At the RPBE//r2SCAN+rVV10 level, the reaction Hf(OtBu)4 → Hf(OtBu)3* + OtBu* (Hf(OtBu)4 = tetrakis(tert-butoxo)hafnium) on bare W(110) (1.48 nm² cell) (remark: r2SCAN+rVV10 missed its lab check on barriers; crowded by its periodic images) shows an activation energy E_a referenced to the adsorbed state of 0.26 eV and a TS energy relative to separated reactants of 1.98 eV. At the rev-vdW-DF2//r2SCAN+rVV10 level, the reaction Co(CO)3(NO) → Co(CO)2(NO)* + CO on a-Si3N4 with an areal density of 4.3 per nm² for NH2 and 4.3 per nm² for NH (1.16 nm² periodic slab model) (remark: r2SCAN+rVV10 missed its lab check on barriers; its edge-sharing tetrahedra may be unusually reactive; one patch of a glass that a learned potential made; the adsorbed and transition states count from slightly different forms of the surface; the slab has a lower form) shows an activation energy E_a referenced to the adsorbed state of 1.03 eV. At the r2SCAN+rVV10 level, the reaction Ge2H6(g) → GeH3* + GeH3* (dissociative adsorption; GeH3 goes to the Sn atom and GeH3 to the Ge atom) at the two atoms of one dimer (bare Ge and bare Sn) on H-terminated Ge(001)-(2×1) except at the reaction site (2.56 nm² simulation cell) (remark: this method missed its lab check on barriers; a lower path may exist) shows an E_a (relative to the adsorbed state) of 1.15 eV, a transition state energy with respect to the isolated reactants of 0.58 eV and an overall reaction barrier, maximum energy rise from any state to a subsequent state of 1.15 eV. At the HSE06-D3(BJ)//r2SCAN+rVV10 level, the reaction Sn (second layer) + Si (top layer) → Sn (top layer) + Si (second layer) (direct exchange between the top two layers; the two bonded atoms swap places directly, with no adatom or vacancy to help) on Cl-covered Si(001)-2×1, strained by −3.0% in its plane (2.22 nm² simulation cell) (remark: not checked against measurements) shows a barrier height of 2.55 eV, a reverse barrier of 2.62 eV and an overall reaction barrier, maximum energy rise from any state to a subsequent state of 2.71 eV. At the r2SCAN+rVV10 level, the etch step (*Ge)(*Si)(*SiF)SiF + HF(g) → (*Si)(*SiF)SiF2 + *GeH (HF breaking the Si-Ge back bond; Ge in place of one of the site's Si neighbours) on Si(100)(2×1) with two F atoms per dimer (one on each Si) (lateral cell size: 1.18 nm²) (remark: this method missed its lab check on barriers) shows a forward barrier from the adsorbed state of 1.44 eV, a barrier height relative to the separated reactants of 1.03 eV and a reverse barrier of 1.69 eV. According to PBE0-D3(BJ) on r2SCAN+rVV10 geometries, the reaction Si-H + H2O → Si-OH + H2 of one molecule with one Si-H bond in a-Si:H supercell of composition H12Si108 (hydrogen atomic fraction 10%) (at one 1.49 Å bond picked as typical, with the attacked Si bonded to H at 1.49, H at 1.49, Si at 2.30 and Si at 2.30 Å, and the leaving H to 1 Si) (remark: barely checked against measurements; a learned potential made the glass; probably about 0.2 eV too low, to judge by coupled cluster on molecules) has an activation barrier ΔE‡ referenced to the molecule's most stable precursor state at the bond of 1.31 eV. At the ωB97M-V//r2SCAN+rVV10 level, the ligand transfer F* + SiCl4 → Cl* + SiFCl3, which hands Cl to a top Ga atom (originally bonded to 3 F and 2 O) on fluorine-passivated β-Ga2O3(010) with 11.6 fluorine atoms per nm² (in-plane supercell area: 1.37 nm2) (remark: r2SCAN+rVV10 missed its lab check on barriers; the surface is metastable, as it has a lower form) shows an activation energy E_a, referenced to the adsorbed state of 0.39 eV, a TS energy relative to separated reactants of -0.33 eV and a reverse activation energy from the adsorbed products of 0.53 eV. According to HSE06-D3(BJ)//r2SCAN+rVV10, the reaction SiMe3(NHSiMe3) → SiMe3* + NHSiMe3* (SiMe3(NHSiMe3) = hexamethyldisilazane) on a-HfO2 with a surface OH coverage of 6.7 per nm² (1.19 nm² periodic slab model) (remark: r2SCAN+rVV10 missed its lab check on barriers; one patch of a glass that a learned potential made) has an activation energy E_a referenced to the adsorbed state of 1.23 eV and a TS energy relative to separated reactants of -0.10 eV. According to r2SCAN+rVV10, the reaction Te (adatom) + Si (top layer) → Te (top layer) + Si (adatom) (an adatom's exchange into the top layer) on clean Si(001)-2×1, strained by +3.0% in its plane (2.51 nm² cell) (remark: not checked against measurements; a bare dimer is flat rather than buckled in some state; its electronic state is in doubt; on this stretched face a flat dimer may be lower) has an E_a from the start of the path of 1.90 eV, a reverse barrier of 1.32 eV and an overall reaction barrier, maximum energy rise from any state to a subsequent state of 1.90 eV. At the RPBE//r2SCAN+rVV10 level, the reaction O-H* + MoOCl4 → O-MoOCl3* + HCl on disordered RuO2 layer on Ru(0001), with 3.8 OH per nm² (a model of ruthenium's native oxide) (1.57 nm² periodic slab model) (remark: r2SCAN+rVV10 missed its lab check on barriers; includes a rearrangement of the surface; its electronic state is in doubt; one patch of a glass that a learned potential made; other bonds change too) shows an activation energy E_a referenced to the adsorbed state of 0.84 eV. According to ωB97M-V//r2SCAN+rVV10, the reaction SiH4(g) + H* → SiH3* + H2(g) (exchange with a surface group; the molecule's Si atom gives one of its own H atoms to the leaving group, and takes the surface's) at a surface Ga atom on GaN(0001) with adsorbed H (θ_H = 0.75 ML, cell area 1.05 nm²) (remark: not checked against measurements; the saddle covers only part of the step) has an E_a (relative to the adsorbed state) of 1.40 eV, a transition state energy with respect to the isolated reactants of 0.76 eV and a reverse activation energy from the adsorbed products of 1.18 eV. At the ωB97M-V//r2SCAN+rVV10 with a CCSD(T) cluster correction level, the etch step (*O)2Si(OH)2 + HBr(g) → (*O)2SiBr(OH) + H2O(g) (HBr replacing OH) on α-quartz SiO2(0001) with 9.7 geminal silanols per nm² (1.44 nm² cell) (remark: r2SCAN+rVV10 missed its lab check on barriers) shows an activation energy E_a, referenced to the adsorbed state of 1.12 eV, a TS energy relative to separated reactants of 0.87 eV, a reverse activation energy from the adsorbed products of 0.51 eV and an effective activation energy E_a,eff (largest uphill climb from any state to a later one, desorption included) of 1.12 eV. According to rev-vdW-DF2//r2SCAN+rVV10, the etch step (*Si)2(*SiH)Ge(OH) + H2O(g) + H2O(g) → (*Si)(*SiH)Ge(OH)2 + *SiH + H2O(g) (H2O breaking the Ge-Si back bond, with a second H2O as the proton's relay) on Si0.5Ge0.5(100)-(2×1):H (one H per dimer atom) (fourfold-coordinated Ge, initially 1.81 Å from O and 2.40/2.41/2.46 Å from its Si neighbors, 2.41 Å bond dissociates, 1.22 nm² simulation cell) (remark: r2SCAN+rVV10 missed its lab check on barriers; one random arrangement of the alloy) has a forward barrier from the adsorbed state of 1.94 eV, a barrier height relative to the separated reactants of 1.04 eV and a reverse activation energy relative to the adsorbed products of 1.17 eV. According to rev-vdW-DF2//r2SCAN+rVV10, the ligand transfer F* + BCl3 → Cl* + BFCl2, which hands Cl to the added Hf atom (originally bonded to 6 F) on HfF4(100) with an extra HfF4 formula unit (in-plane supercell area: 1.52 nm2) (remark: r2SCAN+rVV10 missed its lab check on barriers; a higher saddle may lie on the way) has an activation energy E_a, referenced to the adsorbed state of 0.37 eV, a TS energy relative to separated reactants of -0.21 eV, a reverse activation energy from the adsorbed products of 0.25 eV and an effective activation energy E_a,eff (largest uphill climb from any state to a later one, desorption included) of 0.37 eV. According to ωB97M-V//r2SCAN+rVV10, the reaction O-H* + MoO2Cl2 → O-MoO2Cl* + HCl (first ligand exchange) on AlN(10-10), outermost Al atoms each bonded to one OH, outermost N atoms each bonded to one H (0.93 nm² simulation cell) (remark: r2SCAN+rVV10 missed its lab check on barriers) has an E_a (relative to the adsorbed state) of 1.19 eV, a transition state energy with respect to the isolated reactants of -0.53 eV, a reverse activation energy from the adsorbed products of 0.25 eV and a maximum uphill energy along the full pathway through desorption, from any state to any later one of 1.22 eV. At the rev-vdW-DF2//r2SCAN+rVV10 level, the reaction MoO2Cl* + H2 → MoHO2* + HCl on hydroxylated monoclinic ZrO2(-111), with 4.5 bridging OH per nm², carrying the product of O-H* + MoO2Cl2 → O-MoO2Cl* + HCl (1.33 nm² cell) (remark: not checked against measurements; the precursor's own reaction is doubtful) shows an activation energy E_a referenced to the adsorbed state of 1.73 eV, a TS energy relative to separated reactants of 1.58 eV, an E(adsorbed products) − E(separated reactants) of 1.41 eV, a reaction energy including product desorption, relative to the separated reactants of 1.60 eV and an E_des of the gaseous product of 0.19 eV. At the r2SCAN+rVV10 level, the reaction O-H* + Hf(NEt2)4 → O-Hf(NEt2)3* + HNEt2 (first ligand exchange) on hydroxylated (0001) surface of α-Al2O3 with a bridging OH density of 15.3 nm⁻² (1.37 nm² simulation cell) (remark: this method missed its lab check on barriers; a higher saddle may lie on the way) shows an E_a (relative to the adsorbed state) of 0.71 eV, a transition state energy with respect to the isolated reactants of -0.51 eV and a reverse activation energy from the adsorbed products of 0.01 eV. At the optB88-vdW//r2SCAN+rVV10 level, the reaction SiHCl3 → SiHCl2* + Cl* on clean germanium (100) surface with p(2×2) ordering of buckled dimers (1.28 nm² periodic slab model) (remark: r2SCAN+rVV10 missed its lab check on barriers; a lower path may exist) shows an activation energy E_a referenced to the adsorbed state of 0.46 eV and a TS energy relative to separated reactants of -0.07 eV. According to RPBE//r2SCAN+rVV10, the reaction Zn(C2H5)2(g) → ZnC2H5* + C2H5* (dissociative adsorption) at the two atoms of one dimer (bare As and bare As) on GaAs (001) (clean, c(4x4) beta reconstruction) (central member of a block of dimers, supercell area 1.28 nm²) (remark: r2SCAN+rVV10 missed its lab check on barriers; other bonds change too; the saddle covers only part of the step) has an E_a (relative to the adsorbed state) of 1.25 eV and a transition state energy with respect to the isolated reactants of 1.68 eV. According to rev-vdW-DF2//r2SCAN+rVV10, the ligand transfer F* + HI → I* + HF, which hands I to a top In atom (originally bonded to 3 O and 3 F) on fluorinated (111) surface of cubic bixbyite In2O3, 3.4 F atoms/nm² (in-plane supercell area: 1.78 nm2) (remark: r2SCAN+rVV10 missed its lab check on barriers) has an activation energy E_a, referenced to the adsorbed state of 0.56 eV, a TS energy relative to separated reactants of 0.31 eV, a reverse activation energy from the adsorbed products of 1.84 eV and an effective activation energy E_a,eff (largest uphill climb from any state to a later one, desorption included) of 0.93 eV. At the r2SCAN+rVV10 level, the reaction O-H* + ZrCl4 → O-ZrCl3* + HCl (first ligand exchange) on hydroxylated wurtzite ZnO(10-10), with 3.0 terminal OH, 3.0 bridging OH and 3.0 H2O per nm² (1.34 nm² simulation cell) (remark: this method missed its lab check on barriers; other bonds change too; the saddle may be that of another motion) shows an E_a (relative to the adsorbed state) of 1.24 eV, a transition state energy with respect to the isolated reactants of -1.03 eV and a reverse activation energy from the adsorbed products of 0.08 eV. According to RPBE//r2SCAN+rVV10, the reaction Ru(EtCp)2 → Ru(EtCp)* + EtCp* (dissociative adsorption) on Ru(0001)-(2×2)-O surface (0.25 ML, hcp sites) (1.01 nm² simulation cell) (remark: r2SCAN+rVV10 missed its lab check on barriers) has an E_a (relative to the adsorbed state) of 1.70 eV, a transition state energy with respect to the isolated reactants of 2.21 eV, a reverse barrier of 0.30 eV and an overall reaction barrier, maximum energy rise from any state to a subsequent state of 2.21 eV. At the r2SCAN+rVV10 level, the etch step *AuCl + *Cl → AuCl2(g) (the Au is an adatom, and takes Cl from the terrace) on Au(111) with its terrace covered by 5.2 Cl per nm² (in-plane supercell area: 1.16 nm2) (remark: not checked against measurements) shows an activation energy barrier of 0.19 eV and a reverse activation energy from the adsorbed products of 1.01 eV. According to optB88-vdW//r2SCAN+rVV10, the reaction O-H* + butanal → O-(butanal·H)* on a-MoO3 with 4.1 OH/nm² (Mo native oxide model) (1.46 nm² periodic slab model) (remark: r2SCAN+rVV10 missed its lab check on barriers; from a constrained structure, not a true saddle; one patch of a glass that a learned potential made) has an activation energy E_a referenced to the adsorbed state of 0.51 eV and a TS energy relative to separated reactants of -0.64 eV. According to rev-vdW-DF2//r2SCAN+rVV10, the etch step CF4(g) → CF3 (on 1 O and 1 Sr) + F (on 4 Sr and 1 Ti) (CF4 breaking its C-F bond) on pristine tetragonal SrTiO3(001) with SrO termination (in-plane supercell area: 1.21 nm2) (remark: not checked against measurements) has an activation energy E_a, referenced to the adsorbed state of 1.44 eV, a TS energy relative to separated reactants of 1.23 eV, a reverse barrier of 4.41 eV and an overall activation energy, taken as the largest climb from any state to a later one of 1.44 eV. At the PBE0-D3(BJ) on r2SCAN+rVV10 geometries level, the reaction Si-O + NH3 → Si-NH2 + H-O of one molecule with one Si-O bond in fluorine-doped silicate glass (SiOF) with 7 at% F (Si36F8O68 supercell) (one bond selected for low TS and product energies, r = 1.63 Å, CN(attacked Si) = 4 O, CN(leaving O) = 2 Si, angle at the leaving atom 123°) (remark: barely checked against measurements; the glass is a bond-switching model; other bonds change too; probably about 0.2 eV too low, to judge by coupled cluster on molecules; includes the molecule's move from another atom, where it may react more easily) shows an activation barrier ΔE‡ referenced to the molecule's most stable precursor state at the bond of 0.81 eV. According to rev-vdW-DF2//r2SCAN+rVV10, the ligand transfer F* + HCl → Cl* + HF, which hands Cl to a top Al atom (originally bonded to 4 F and 2 O) on a-AlOF (in-plane supercell area: 1.39 nm2) (remark: r2SCAN+rVV10 missed its lab check on barriers; a higher saddle may lie on the way; one site of one small amorphous model; the barrier may be largely the molecule's release from another site; the saddle may be that of another motion; the starting site has a lower form) has an activation energy E_a, referenced to the adsorbed state of 0.89 eV, a TS energy relative to separated reactants of 0.39 eV, an activation energy of the reverse reaction, measured from an intermediate of 0.53 eV and an effective activation energy E_a,eff (largest uphill climb from any state to a later one, desorption included) of 0.89 eV. At the r2SCAN+rVV10 level, the reaction O-H* + MoO2(acac)2 → O-MoO(OH)(acac)2* (MoO2(acac)2 = bis(acetylacetonato)dioxomolybdenum) on a-Ta2O5 with a surface OH coverage of 4.7 per nm² (1.27 nm² periodic slab model) (remark: this method missed its lab check on barriers; one patch of a glass that a learned potential made; the slab has a lower form) shows an activation energy E_a referenced to the adsorbed state of 1.02 eV and a TS energy relative to separated reactants of -0.92 eV. At the HSE06-D3(BJ)//r2SCAN+rVV10 level, the reaction H(g) + Cl* → HCl(g) (abstraction by a radical) at a surface Si atom on Cl-terminated Si(001)-(2×1) with a subsurface P neighbour (one atom, just below the reaction site) (2.36 nm² simulation cell) (remark: r2SCAN+rVV10 missed its lab check on barriers; its electronic state is in doubt) shows an E_a (relative to the adsorbed state) of 0.36 eV, a transition state energy with respect to the isolated reactants of 0.35 eV, a reverse activation energy from the adsorbed products of 1.76 eV and a maximum uphill energy along the full pathway through desorption, from any state to any later one of 0.36 eV. According to RPBE//r2SCAN+rVV10, the reaction Be (adatom) + Al (top layer) → Be (top layer) + Al (adatom) (an adatom's exchange into the top layer) on clean (10-10) surface of AlN (1.23 nm² simulation cell) (remark: not checked against measurements) has a barrier height of 1.04 eV and a reverse barrier of 1.82 eV. At the optB88-vdW//r2SCAN+rVV10 level, the reaction O-H* + Ru(EtCp)2 → O-Ru(EtCp)* + EtCpH (Ru(EtCp)2 = bis(ethylcyclopentadienyl)ruthenium) on a-TiO2 with a surface OH coverage of 4.1 per nm² (1.46 nm² periodic slab model) (remark: r2SCAN+rVV10 missed its lab check on barriers; one patch of a glass that a learned potential made) shows an activation energy E_a referenced to the adsorbed state of 1.47 eV and a TS energy relative to separated reactants of 0.03 eV. According to RPBE//r2SCAN+rVV10, the reaction O-HfCl3* + H2O → O-HfCl2(OH)* + HCl (co-reactant's ligand exchange; following O-H* + HfCl4 → O-HfCl3* + HCl; the grafted Hf is bonded to one O and two OH of the surface) on hydroxylated (0001) surface of hexagonal La2O3 with 10.0 OH groups per nm² (1.20 nm² simulation cell) (remark: r2SCAN+rVV10 missed its lab check on barriers; a higher saddle may lie on the way; a lower path may exist; the barrier may be largely the molecule's release from another site) has an E_a (relative to the adsorbed state) of 1.36 eV, a transition state energy with respect to the isolated reactants of 0.97 eV and an activation energy of the reverse reaction starting from an intermediate of 0.77 eV.